At the rev-vdW-DF2 level, SiH3N(CH3)2 adsorbed on Si-terminated MnP-type RhSi(011) (axes b < a < c) precovered with 3.8 PF3 per nm² (slab cell with a surface area of 1.58 nm²) (remark: this method missed its lab check on clean surfaces; the layer rearranges into a higher form than its reference, and a lower one may exist; an adsorbed state may be short-lived; it may split as it lands) shows a surface binding energy of the adsorbate, E_b (negative if bound) of -0.89 eV and an adsorption energy relative to that on the clean surface (positive = destabilized) of 0.87 eV. According to rev-vdW-DF2, HI* + Cl* → HCl* + I* on Ir(111) predosed to 7.8 Cl per nm² (slab cell with a surface area of 1.03 nm²) (remark: this method missed its lab check on clean surfaces' barriers; the layer rearranges into a higher form than its reference, and a lower one may exist; the barrier may be too high, as the path starts above the reactants' lowest state; the search may have missed a lower arrangement of the layer) has an energy barrier measured from the isolated adsorbed reactants of 0.93 eV and a reverse barrier height, E_b,rev, from products at infinite separation on the surface of 1.73 eV.